Simulation summary

mBJ gives ordered Ga0.875Al0.125N (space group Cm, monoclinic) a theoretical minimum direct band gap of 3.297 eV.
HSE06 gives the rubidium calcium magnesium antimonide Rb2CaMgSb2 (space group P-4m2, tetragonal) (uniaxial strain ε = -1% along [001]) a theoretical minimum direct band gap of 1.836 eV, a strain energy per atom of 0.317 meV atom⁻¹ and a uniaxial normal stress (compression negative) of -0.262 GPa.
DD-r2SCANH predicts that lithium barium orthosilicate (space group I-42m, tetragonal) has a theoretical minimum direct band gap of 8.182 eV.
evGW0@r2SCAN predicts that Cl (space group Cmce) (at 1.5 GPa) has a theoretical minimum direct band gap of 6.303 eV.
B1WC predicts that Cs2Hg2S3 (space group C2/m) has a theoretical minimum direct band gap of 1.518 eV.
evGW0@PBEsol gives W2Mo2SeTe7 (space group P3m1) (-1% uniaxial strain along [1-100]) a theoretical minimum direct band gap of 0.983 eV.
PBE0@PBE predicts that defect chalcopyrite mercury gallium telluride has a theoretical minimum direct band gap of 1.973 eV.
HSE06+D3 predicts that C5H5NO3S (space group P2_1/c, monoclinic) (at a pressure of 3 GPa) has a theoretical minimum direct band gap of 4.290 eV.
AK13 gives C3H6MoN2O6 (space group P2_1/m, monoclinic) (at a pressure of 4.5 GPa) a theoretical minimum direct band gap of 2.635 eV.
r2SCAN predicts that Cs2InBr4Cl (space group I4mm, tetragonal) has a theoretical minimum direct band gap of 3.088 eV.
HSE06 gives the lead cadmium mercury selenide Pb2CdHgSe4 (space group P3m1, trigonal) a theoretical minimum direct band gap of 1.179 eV.
HSEsol predicts that the strontium hafnium selenide Sr2HfSe4 (space group I4/mmm, tetragonal) (at the lattice parameters of Ba2HfSe4) has a theoretical minimum direct band gap of 1.345 eV.
optB86b-vdW gives the rubidium tantalum selenide Rb3TaSe4 (space group I-43m, cubic) a theoretical minimum direct band gap of 2.107 eV.
HSE06 gives the cesium rubidium lanthanum fluoride Cs2RbLaF6 (space group Fm-3m, cubic) a theoretical minimum direct band gap of 7.630 eV.
HSEsol gives the cesium magnesium aluminum phosphide CsMgAlP2 (space group C2/m, monoclinic) a theoretical minimum direct band gap of 2.295 eV.
HSE06+D3(BJ) gives C14N2H6SeS (space group P1) a theoretical minimum direct band gap of 2.309 eV.